optB88-vdW//rev-vdW-DF2 predicts that SiH2Br2(ads) → SiHBr2(ads) + H(ads) on Si-terminated NbSi2(10-12) (remark: not checked against measurements) has a reaction energy for separately adsorbed reactants and products of -0.43 eV.

r2SCAN ΔSCF on r2SCAN+rVV10 geometries predicts that an O atom (in C2H4O2; bonded to H and C) of reacted acetic acid (inserted into a surface Si-Si bond) on dimerized Si(100) (2×1) with a monolayer of H, one on each dimer atom (θ = 0.85 nm⁻²) (remark: other products may be lower) has an O 1s core-electron binding energy (CEBE) from the adsorbate-free substrate's vacuum level on a scale anchored to one measured line of 537.61 eV.

r2SCAN + spin-orbit coupling gives B2 ReTi (remark: not checked against measurements) a ballistic conductance per unit area across the (001) plane of 1.17 ×10¹⁵ S/m², a ballistic conductance per unit area across the (110) plane of 1.10 ×10¹⁵ S/m², a ballistic conductance per unit area across the (111) plane of 1.11 ×10¹⁵ S/m² and an orientation-averaged ballistic conductance per unit area of 1.13 ×10¹⁵ S/m².

HISS gives oxygen interstitial (O_i) in a-In-Ga-Zn-O with In:Ga:Zn = 5:1:3 (at a site where it rests at charge 0 as a peroxide ion, with O bonded to Zn at 2.02 Å, Zn at 2.10 Å, In at 2.23 Å, and O bonded to Zn at 2.00 Å, In at 2.31 Å) (remark: a learned potential made the glass; not checked against measurements, and a related check on crystals missed; one site in one model) a trap depth E_c − E_t (0/-2) of 1.26 eV and a trap level E_t − E_v (0/-2) of 1.78 eV.

PBEsol gives tetragonal (P42/nmc) ZrO2 with N on 3.12% of the anion sites and compensating vacancies on 1.56% of the O sites (clamped to the polar phase's (001) plane at +2% biaxial strain, in its own lowest orientation, Zr32O61N2 cell) (remark: not checked against measurements; the tetragonal cell is distorted, and is tetragonal only on average) a direction-averaged optical permittivity of 5.32.

r2SCAN+rVV10 predicts that SF4 adsorbed on α-cristobalite SiO2(101) with 2.4 OSiMe3 and 2.4 OH per nm² (coverage 0.61 per nm², intact) (remark: distant slab atoms move, so it may depend on the cell's size; one of several forms of this termination; at best metastable, as a reacted form is lower in r2SCAN+rVV10) has a Bader net charge on the adsorbed molecule or its fragments of -0.04 e and a shift in the local vacuum level above the surface upon adsorption of 0.07 eV.

ωB97M-V//ωB97X-D3(BJ) predicts that the gas-phase dissociation ZnEt2(thf)⁻ (in loosely held pieces) → ZnEt(thf)⁻ (as loosely held pieces) + C2H5 (thf: tetrahydrofuran) (remark: not checked against measurements; the ion is at best metastable; a dipole-bound anion wouldn't show in this basis) has a 0 K dissociation energy of 1.56 eV.

RPBE predicts that Sb substituting for Si at the metastable form of the coincidence interface of Si-terminated NiSi2(111) with O-terminated α-quartz SiO2(0001) (area per solute 0.88 nm², supercell with 7:4 surface cells, rotation angle 19.1°, in-plane strains in SiO2 of 2.4% and 2.4%) (remark: not checked against measurements; an idealized interface, with no sites tried inside the SiO2; the partner has distorted; the clean interface may be only metastable) has a minimum segregation energy over all sites, relative to a substitutional site in bulk NiSi2 (negative if bound) of -1.99 eV.

rev-vdW-DF2 gives Ru(OH)(ads) → RuO(ads) + H(ads) on Al-terminated RuAl(100) (remark: this method puts whole depositions too far uphill) a reaction energy for separately adsorbed reactants and products of 0.04 eV.

r2SCAN gives a Zn atom (bonded to 4 O; 2.96 Å from the defect) at an O vacancy (charge +2; the missing O was bonded to 1 In, 1 Ga and 1 Zn; nearest metals In at 2.2 Å, Zn at 2.7 Å, Ga at 2.8 Å, Zn at 3.0 Å and Zn at 3.2 Å) in InGaZnO4 in a low-density amorphous state at 5.24 g/cm³ (remark: such values missed their lab check; a learned potential made the glass) an electric quadrupole interaction constant C_Q(⁶⁷Zn) of -17.7 MHz and an electric field gradient asymmetry parameter of 0.70.

r2SCAN-D4//ωB97X-D3(BJ) predicts that the reactant complex of the gas-phase reaction Ru(cyclo[CHCHCHCHN])(EtCp) + Si(OH)(NH2)3 → Ru(cyclo[CHCHCHCHN])(OSi(NH2)3) + EtCpH (singlet; second reactant: a molecular model of a silanol on nitride; surface modeled: silicon nitride; EtCpH: 1-ethylcyclopentadiene) (remark: not checked against measurements) has a relative enthalpy at 298 K (vs. separated reactants) of -40.2 kJ/mol.

PBEsol predicts that S at the fcc Cu Σ5 (310)[001] symmetric tilt GB (0.81 nm² per solute atom) (remark: only its sign in r2SCAN was checked against measurements) has a solute-induced change in the work of separation per solute atom in the Rice-Wang model, lowest-energy site on either fracture surface (negative = embrittling) of -1.55 eV.

HSE06 gives Mo in an interstitial position (Mo_{i}) in rutile (titanium dioxide) (remark: a lower state may be missing; the guest may have taken a host atom's site; an unsure finite-size correction; this method missed its lab check on levels) a ZPL (h⁺ capture at q = +5) of 2.35 eV, a d_FC (hole capture, initial charge state +5) of 0.87 eV, a mean phonon energy ħω for hole capture at q = +5 of 72 meV, a classical NMP hole-capture barrier (initial charge state +5) of 0.63 eV, a PL peak position for radiative hole capture by the +5 charge state of 1.48 eV and a spectral width of the emission at room temperature (h⁺ capture, initial q = +5) of 0.63 eV.

ωB97M-V//ωB97X-D3(BJ) predicts that the dissociation of ZrHF2 into ZrF2 and H in the gas phase (remark: not checked against measurements; a ground state's spin is unsure) has a bond dissociation energy (BDE) at 0 K of 3.27 eV.

LDA gives ZrO2:(Sc,F) in the polar Pca2₁ phase, 6.25% cation-site Sc and 3.12% anion-site F (σ = 0, Zr30Sc2O62F2 SQS (one configuration), lowest path found for P reversal of 32 f.u., no constraint on the path) (remark: not checked against measurements) a polarization reversal barrier of 44.5 meV per formula unit.

transition-state theory on r2SCAN+rVV10 gives the reaction Ru(tmm)(CO)3 → C7H5O3Ru* + H* (by C-H scission; Ru(tmm)(CO)3 = tricarbonyl(trimethylenemethane)ruthenium) at a full inhibitor layer of butanethiol (bound by BuSH → C4H9S* + ½ H2; 6.1 per nm²), less one molecule per cell, on clean cobalt (0001) surface (in-plane cell area 1.47 nm², pressure of the gas 10 Pa) (remark: not checked against measurements; the top may be a constrained point on the way into the layer; with estimated vibrations) a log10 of the frequency factor for reaction of the adsorbed molecule in s⁻¹ at 250 °C of 12.2.

r2SCAN predicts that a normal As-As bond close to the interface between Al2O3 and the As-terminated In0.5Ga0.5As(001) surface (1.2 Å into the In0.5Ga0.5As from interface 1, the upper As-terminated (001) face of In0.5Ga0.5As against Al2O3, total charge 0, reaction: among the atoms of As-As + HF, a step that breaks As-As, Al-O and F-H and forms As-As, As-H, Al-F and Al-F) (remark: one path at one site in one model; a more direct path may be much lower; an end point may not be fully relaxed; not checked against measurements) has an energy of the transition state relative to the final state of 1.83 eV.

binary-encounter-Bethe (BEB) theory on Hartree-Fock orbitals with an ωB97M-V threshold gives gaseous Rh(O)H2 (name: dihydridooxorhodium) (remark: not checked against measurements; Hartree-Fock's electronic state may differ from DFT's) an electron-impact TICS at 10 eV of 0.0220 Å², an electron-impact TICS at 12 eV of 0.142 Å², an electron-impact TICS at 15 eV of 0.759 Å², an electron-impact TICS at 20 eV of 2.27 Å², an electron-impact TICS at 30 eV of 4.45 Å² and an electron-impact TICS at 50 eV of 6.33 Å².

r2SCAN on r2SCAN+rVV10 geometries predicts that a surface Al atom (bonded to 5 O, and to N of the adsorbate; 1.8 Å below the adsorbate-free surface's top heavy atom) beside intact adsorbed SiH3(NEt2) on amorphous Al2O3 surface with OH at an areal density of 7.2 nm⁻² (θ = 0.90 nm⁻²) (remark: one small patch, and a learned potential made the glass; the surface is metastable, as it has a lower form) has a Bader atomic charge q(Al) in the electronic ground state of 2.51 e and a final-state partial charge on Al from Bader analysis, including the charge of the core hole of 2.89 e.

r2SCAN gives a Ga atom (bonded to 4 O; to 5 O without the defect; 3.11 Å from the defect) at an O vacancy holding one H (charge -1; as H on metal; the missing O was bonded to 3 Ga; nearest metals Ga at 1.8 Å, Ga at 2.4 Å, Ga at 2.5 Å, Ga at 2.6 Å and Zn at 3.0 Å) in amorphous Ga-Zn oxide (Ga:Zn = 2:1) (remark: not checked against measurements; a learned potential made the glass; metals trap two of the electrons, and in HSE06 such forms are almost never as stable as charge +1; without the cell's charged background, about 0.2 eV higher per unit of positive charge; with the core hole its sign may differ) an initial-state Ga 1s binding energy relative to the average for gallium in the defect-free film of -0.30 eV and a defect-induced initial-state shift in the Ga 1s binding energy of the same atom of -0.13 eV.

binary-encounter-Bethe (BEB) theory on Hartree-Fock orbitals with an ωB97M-V threshold predicts that gaseous Cu(acac)(N2) (name: (acetylacetonato)(dinitrogen)copper) (remark: not checked against measurements; Hartree-Fock's electronic state may differ from DFT's) has an electron-impact TICS at 70 eV of 18.2 Å², an electron-impact TICS at 100 eV of 18.7 Å², an electron-impact TICS at 200 eV of 16.3 Å², an electron-impact TICS at 500 eV of 10.5 Å² and an electron-impact TICS at 1000 eV of 6.66 Å².

ωB97M(2)//PBE0-D3(BJ) gives the gas-phase reaction SnH2I2 → SnHI2 + H a bond dissociation enthalpy (BDE) at 298 K of 291.7 kJ/mol.

PBEsol predicts that wurtzite AlN co-doped with Ca (8.33% of cation sites) and Si (8.33% of cation sites) ((0001) epitaxial film, -3% biaxial strain, alloy modeled by one Al40Ca4Si4N48 SQS) (remark: not checked against measurements) has a √(C_33^D/ρ) of 10.79 km s⁻¹.

HSE06 predicts that O vacancy with 2 added F atoms near the amorphous HfO2/amorphous InGaZn4O7 interface (d_int = 0.9 Å (in a-InGaZn4O7, from interface #2)) (remark: one site in one model) has a net spin moment, q = 0 of 0.00 Bohr magnetons.

optB88-vdW//rev-vdW-DF2 predicts that WF6* on Si-terminated t-WSi2(112) (remark: the same calculation in rev-vdW-DF2 missed its lab check) has an adsorption energy E_ads (negative = bound) of -1.13 eV and a formation energy (reference species: W(s), HF(g), H2(g)) of -4.37 eV.

HSE06 predicts that the (-301) twin boundary in the monoclinic phase of HfO2 (remark: not checked against measurements; a lower structure may exist) has a grain-boundary energy, γ_GB of 1.659 J/m2.

optB88-vdW//rev-vdW-DF2 gives the reaction N2H4* → NH2NH* + H* on Ru(0001) precovered with 1.9 (EtCp) per nm² (1.59 nm² cell) (remark: the same calculation in rev-vdW-DF2 missed its lab check on clean surfaces' barriers) a transition-state energy relative to the adsorbed reactant of 0.82 eV and an E_a,rev (from separately adsorbed products) of 1.73 eV.

r2SCAN + T-matrix and Boltzmann transport predicts that N incorporated on the O sublattice (NO) in wurtzite zinc oxide (P63mc) (charge state -1, free-carrier scattering neglected, defect concentration 1 × 10²⁰ cm⁻³) (remark: this method missed its lab check on dopants that give free carriers; the defect's scattering is probably a little low) has an in-plane (⊥ c) lattice thermal conductivity at room temperature of 44.0 W/m·K and a phonon thermal conductivity parallel to the c-axis at room temperature of 48.0 W/m·K.

harmonic transition-state theory on rev-vdW-DF2 gives the surface reaction Ta(NH2)F4(a) → Ta(NH2)F3(a) + F(a) on the N termination of ε-TaN(10-11) (remark: this method missed its lab check on barriers) a log10 of the forward rate constant in s⁻¹ at 200 °C of 10.1, a log10 of the forward rate constant in s⁻¹ at 300 °C of 10.6, a log10 of the forward rate constant in s⁻¹ at 400 °C of 11.0 and a log10 of the reverse rate coefficient in s⁻¹ per surface site at 300 °C, for unit coverages of the reacting species of 1.4.

rev-vdW-DF2 gives 1,2,4-triazole adsorbed on bare TiN(100) (coverage 0.86 per nm², intact) (remark: the same calculation in r2SCAN+rVV10 missed its lab check) an adsorption energy (negative if bound) of -1.03 eV.

PBEsol ΔSCF on HSE06 geometries gives a Zr atom (bonded to 6 O at 2.04 to 2.36 Å; 2.1 Å from the defect's centre; 6.3 Å into the orthorhombic Hf0.5Zr0.5O2 from the interface) at an O vacancy (charge 0; 5.7 Å into the orthorhombic Hf0.5Zr0.5O2 from the interface) in a stack of orthorhombic Hf0.5Zr0.5O2(100) film on an amorphous SiO2 substrate (remark: atoms' shifts narrowly missed their lab check; one small model of the interface; the alloy is an ordered stand-in) a core-level Zr 3d binding-energy shift (relative to the mean line inside the orthorhombic Hf0.5Zr0.5O2 without the defect) of -0.76 eV, an initial-state part of the Zr 3d shift (relative to the mean line inside the orthorhombic Hf0.5Zr0.5O2 without the defect) of -0.19 eV and a total minus initial-state Zr 3d binding-energy shift, both referenced to the average inside orthorhombic Hf0.5Zr0.5O2 without the defect of -0.57 eV.

transition-state theory on PBE0-D3(BJ) gives the gas-phase reaction ZrMe4 + NH3 → ZrMe3(NH2) + CH4 (remark: not checked against measurements; the barrier from the reactants' complex may be much higher) a base-10 logarithm of the per-molecule reaction rate in s⁻¹ at 200 °C and p(co-reactant) = 100 Pa of 0.2, a base-10 logarithm of the per-molecule reaction rate in s⁻¹ at 300 °C and p(co-reactant) = 100 Pa of 0.8 and a base-10 logarithm of the per-molecule reaction rate in s⁻¹ at 400 °C and p(co-reactant) = 100 Pa of 1.2.